Crystal, System, Functional, Remark, Result
amorphous SiO2 with 4.1 OH per nm², "(tert-butylimido)tris(dimethylamido)tantalum adsorbed, 1.45 nm² cell", r2SCAN+rVV10, one patch of a glass that a learned potential made; the slab has a lower form, shortest distance from the molecule's N to the surface's H 1.63 Å; elongation of the molecule's most stretched Ta-N bond on adsorption 3 %; net Bader charge of the adsorbed molecule 0.14 e
amorphous Si₃N₄ surface with 4.3 NH₂ nm⁻² and 4.3 NH nm⁻², "(ethylcyclopentadienyl)(pyrrolyl)ruthenium adsorbed, 1.16 nm² supercell", r2SCAN+rVV10, one patch of a glass that a learned potential made; the slab has a lower form, shortest distance from the molecule's N to the surface's H 2.08 Å; net Bader charge of the adsorbed molecule 0.01 e
amorphous HfO2 with 6.7 OH per nm², "tetrakis(ethylmethylamido)hafnium adsorbed on a full inhibitor layer of butanethiol (bound by BuSH + OH* → C4H9S* + H2O; 3.3 per nm²), less one molecule per cell,, 1.19 nm² cell", r2SCAN+rVV10, one patch of a glass that a learned potential made, shortest distance from the molecule's N to the surface's H 1.91 Å; height of the precursor's Hf above the undisturbed layer's top heavy atom 1.7 Å; net Bader charge of the adsorbed molecule 0.05 e